Computed values

According to PBEsol ΔSCF on r²SCAN geometries, Ca on Hf's site next to interstitial Li in monoclinic HfO2 (space group P21/c) (charge -1, atom: Ca with 7 O at 2.22 to 2.41 Å and 1 Li at 2.33 Å, part of the defect) (remark: such values missed their lab check, which had only other elements) has a core-level Ca 2p binding-energy shift (relative to Ca on Hf's site at charge -2) of 0.20 eV.
According to r²SCAN ΔSCF, the vacancy–calcium complex (V_O–Ca_Y) in cubic yttrium oxide (space group Ia-3) (charge +1, on the Y site with 6 O at 2.28 Å, atom: Ca with 5 O at 2.22 to 2.34 Å, part of the defect) (remark: such values missed their lab check, which had only other elements) has a core-level Ca 2p binding-energy shift (relative to Ca on Y's site at charge -1) of 0.68 eV, an initial-state part of the Ca 2p shift (relative to Ca on Y's site at charge -1) of 0.76 eV and a final-state (screening) part of the Ca 2p shift (relative to Ca on Y's site at charge -1) of -0.08 eV.
At the PBEsol ΔSCF on r²SCAN geometries level, the silicon–calcium complex (Si_Zr–Ca_Zr) in baddeleyite (zirconia) (charge -2, atom: Ca with 7 O at 2.20 to 2.43 Å, part of the defect) (remark: such values missed their lab check, which had only other elements) shows a core-level Ca 2p binding-energy shift (relative to Ca on Zr's site at charge -2) of 0.45 eV.